Computed values

K2Zn(H2P2O7)2·2H2O (P-1), Ba on K's site, in the growth that favours it most | r2SCAN with HSE06 band edges | E_f(q = +1, E_F = E_VBM) -2.49 eV | E_f(q = -1, E_F = E_VBM) 9.57 eV
stannite CdCu2GeSe4, Cu-site Mg, Δμ at the growth limit of lowest defect ΔH_f | r2SCAN with HSE06 band edges (remark: further charges may be stable) | E_f(q = +1, E_F = E_VBM) -0.05 eV | E_f(q = 0, E_F = E_VBM) 0.79 eV
epsilon-MoO3, Mo-site Ho, in equilibrium with the host's decomposition products | r2SCAN+rVV10 with HSE06 band edges | E_f(q = +3, E_F = E_VBM) 1.16 eV | E_f(q = +2, E_F = E_VBM) 1.84 eV | E_f(q = 0, E_F = E_VBM) 3.83 eV | E_f(q = -1, E_F = E_VBM) 5.82 eV | E_f(q = -2, E_F = E_VBM) 8.76 eV | E_f(q = -3, E_F = E_VBM) 10.57 eV
CaMg3(CO3)4 (R32), F on O's site, site 9e at 0.86 0 0.5, in the growth that favours it most | r2SCAN with HSE06 band edges | E_f(q = +1, E_F = E_VBM) -1.06 eV | E_f(q = 0, E_F = E_VBM) 2.75 eV | E_f(q = -1, E_F = E_VBM) 7.08 eV
DyPS4 (I41/acd), S-site As, at (0.09, 0.11, 0.0), Wyckoff 32g, synthesis conditions most conducive to this defect | r2SCAN with HSE06 band edges (remark: further charges may be stable) | E_f(q = +3, E_F = E_VBM) -0.37 eV | E_f(q = +2, E_F = E_VBM) 0.00 eV | E_f(q = +1, E_F = E_VBM) 0.22 eV | E_f(q = 0, E_F = E_VBM) 2.02 eV | E_f(q = -1, E_F = E_VBM) 3.52 eV
chalcopyrite As2MgSi, Si-on-Mg antisite, Δμ at the growth limit of lowest defect ΔH_f | r2SCAN with HSE06 band edges | E_f(q = +2, E_F = E_VBM) -0.23 eV | E_f(q = +1, E_F = E_VBM) 0.72 eV | E_f(q = 0, E_F = E_VBM) 1.96 eV | E_f(q = -1, E_F = E_VBM) 4.10 eV | E_f(q = -2, E_F = E_VBM) 6.26 eV
Pb2O3 (P21/c), Cl on O's site, site 4e at 0.37 0.13 0.76, in equilibrium with the phases into which the crystal would decompose | r2SCAN with HSE06 band edges | E_f(q = +1, E_F = E_VBM) 0.49 eV | E_f(q = -1, E_F = E_VBM) 3.94 eV
cubic La2O3 (Ia-3), O-site C, Δμ at the growth limit of lowest defect ΔH_f | r2SCAN with HSE06 band edges | E_f(q = +4, E_F = E_VBM) -8.13 eV | E_f(q = +3, E_F = E_VBM) -5.17 eV | E_f(q = +1, E_F = E_VBM) 0.15 eV | E_f(q = -1, E_F = E_VBM) 6.22 eV | E_f(q = -2, E_F = E_VBM) 9.95 eV
ullmannite-type IrSbSe (P213), I on Se's site, in the growth that favours it most | r2SCAN with HSE06 band edges (remark: further charges may be stable) | E_f(q = +1, E_F = E_VBM) 0.81 eV | E_f(q = 0, E_F = E_VBM) 2.67 eV
cubic antiperovskite Ca3GeO, interstitial H, Δμ at the growth limit of lowest defect ΔH_f | r2SCAN with HSE06 band edges | E_f(q = +1, E_F = E_VBM) 1.04 eV | E_f(q = 0, E_F = E_VBM) 1.50 eV | E_f(q = -1, E_F = E_VBM) 1.74 eV
tetragonal double perovskite GaO6SbSr2, vacant Sb site, Δμ at the growth limit of lowest defect ΔH_f | r2SCAN with HSE06 band edges | E_f(q = +3, E_F = E_VBM) 2.35 eV | E_f(q = +2, E_F = E_VBM) 3.67 eV | E_f(q = 0, E_F = E_VBM) 6.77 eV | E_f(q = -1, E_F = E_VBM) 8.56 eV | E_f(q = -4, E_F = E_VBM) 14.93 eV | E_f(q = -5, E_F = E_VBM) 17.28 eV
Al2MgN4Si (I-42m), Mg-on-Al antisite, Δμ at the growth limit of lowest defect ΔH_f | r2SCAN with HSE06 band edges (remark: further charges may be stable) | E_f(q = 0, E_F = E_VBM) 1.99 eV | E_f(q = -1, E_F = E_VBM) 3.13 eV